When V_{O}–Hf_{Al} in α-aluminum(III) oxide [R-3c] (charge -2, spin 1/2, about C1 symmetry, nucleus: Al with 6 O at 1.79 to 2.00 Å, 3.0 Å from the atom with the most spin) is calculated with r2SCAN on HSE06 geometries (remark: the sign means little, as η is near 1), the e²qQ/h of ²⁷Al is -3.97 MHz.
When V_{N}–Zn_{Al} in 2H-aluminium nitride (charge +1, spin 1/2, about Cs symmetry, nucleus: Al with 3 N at 1.82 to 1.83 Å, 3.53 Å from the atom with the most spin) is calculated with PBEsol on HSE06 geometries, the e²qQ/h of ²⁷Al is 27.0 MHz and the Voronoi spin population of the atom is 0.110 electrons.